Computed values

SrCaNBr (R3m) / r2SCAN shifted to the HSE06 gap / photon energy hν at the 1 per micron onset of direct absorption 3.26 eV / calculated absorption onset energy minus bandgap 0.03 eV / photon energy hν at the 10 per micron onset of direct absorption 3.76 eV / 589 nm absorption coefficient due to k-conserving transitions 0.00 per μm / ideal PCE at 0.5 μm absorber thickness (direct transitions only) 2.5 %
Ba₄HfS₆ (R3̄c, #167) / r2SCAN+rVV10 shifted to the HSE06 gap / photon energy hν at the 1 per micron onset of direct absorption 3.10 eV / calculated absorption onset energy minus bandgap 0.09 eV / photon energy hν at the 10 per micron onset of direct absorption 3.29 eV / 589 nm absorption coefficient due to k-conserving transitions 0.00 per μm / ideal PCE at 0.5 μm absorber thickness (direct transitions only) 3.3 %
Tl₂TeO₂F₄ (C2/m, #12) / r2SCAN+rVV10 shifted to the HSE06 gap / photon energy hν at the 1 per micron onset of direct absorption 4.38 eV / calculated absorption onset energy minus bandgap 0.32 eV / photon energy hν at the 10 per micron onset of direct absorption 4.46 eV / 589 nm absorption coefficient due to k-conserving transitions 0.00 per μm / ideal PCE at 0.5 μm absorber thickness (direct transitions only) 0.0 %
NaNb₁₃O₃₃ (C2/m, #12) / r2SCAN shifted to the HSE06 gap / photon energy hν at the 1 per micron onset of direct absorption 4.25 eV / calculated absorption onset energy minus bandgap 1.06 eV / photon energy hν at the 10 per micron onset of direct absorption 4.47 eV / 589 nm absorption coefficient due to k-conserving transitions 0.00 per μm / ideal PCE at 0.5 μm absorber thickness (direct transitions only) 0.0 %
CaLaB₅O₁₀ (P2₁/c, #14) / r2SCAN shifted to the HSE06 gap / photon energy hν at the 1 per micron onset of direct absorption 7.41 eV / calculated absorption onset energy minus bandgap 0.11 eV / photon energy hν at the 10 per micron onset of direct absorption 8.00 eV / 589 nm absorption coefficient due to k-conserving transitions 0.00 per μm / ideal PCE at 0.5 μm absorber thickness (direct transitions only) 0.0 %
C17H20N2O (P1) / r2SCAN+rVV10 shifted to the HSE06 gap / photon energy hν at the 1 per micron onset of direct absorption 4.49 eV / calculated absorption onset energy minus bandgap 0.07 eV / photon energy hν at the 10 per micron onset of direct absorption 4.50 eV / 589 nm absorption coefficient due to k-conserving transitions 0.00 per μm / ideal PCE at 0.5 μm absorber thickness (direct transitions only) 0.0 %
ordered NaIn₀.₅Ga₀.₅Br₂ (P2/m, #10) / r2SCAN+rVV10 shifted to the HSE06 gap / photon energy hν at the 1 per micron onset of direct absorption 3.32 eV / calculated absorption onset energy minus bandgap 0.31 eV / photon energy hν at the 10 per micron onset of direct absorption 3.78 eV / 589 nm absorption coefficient due to k-conserving transitions 0.00 per μm / ideal PCE at 0.5 μm absorber thickness (direct transitions only) 1.9 %
KAlTiO₄ (P31c, #159) / r2SCAN shifted to the HSE06 gap / photon energy hν at the 1 per micron onset of direct absorption 6.20 eV / calculated absorption onset energy minus bandgap 0.19 eV / photon energy hν at the 10 per micron onset of direct absorption 6.24 eV / 589 nm absorption coefficient due to k-conserving transitions 0.00 per μm / ideal PCE at 0.5 μm absorber thickness (direct transitions only) 0.0 %
GaPO₄ (Cc, #9) / r2SCAN shifted to the HSE06 gap / photon energy hν at the 1 per micron onset of direct absorption 7.46 eV / calculated absorption onset energy minus bandgap 0.88 eV / photon energy hν at the 10 per micron onset of direct absorption 8.06 eV / 589 nm absorption coefficient due to k-conserving transitions 0.00 per μm / ideal PCE at 0.5 μm absorber thickness (direct transitions only) 0.0 %
C₇H₈Br₃N (P2₁/c, #14) / r2SCAN+rVV10 shifted to the HSE06 gap / photon energy hν at the 1 per micron onset of direct absorption 3.45 eV / calculated absorption onset energy minus bandgap 0.06 eV / photon energy hν at the 10 per micron onset of direct absorption 3.54 eV / 589 nm absorption coefficient due to k-conserving transitions 0.00 per μm / ideal PCE at 0.5 μm absorber thickness (direct transitions only) 1.5 %
PbVI4 (C2/m) / r2SCAN+U+rVV10 shifted to the HSE06 gap / photon energy hν at the 1 per micron onset of direct absorption 3.15 eV / calculated absorption onset energy minus bandgap 0.24 eV / photon energy hν at the 10 per micron onset of direct absorption 3.84 eV / 589 nm absorption coefficient due to k-conserving transitions 0.00 per μm / ideal PCE at 0.5 μm absorber thickness (direct transitions only) 3.6 %
C₂₄H₂₆N₄O₁₄ (P1̄, #2) / r2SCAN+rVV10 shifted to the HSE06 gap / photon energy hν at the 1 per micron onset of direct absorption 3.65 eV / calculated absorption onset energy minus bandgap 0.01 eV / photon energy hν at the 10 per micron onset of direct absorption 4.33 eV / 589 nm absorption coefficient due to k-conserving transitions 0.00 per μm / ideal PCE at 0.5 μm absorber thickness (direct transitions only) 0.7 %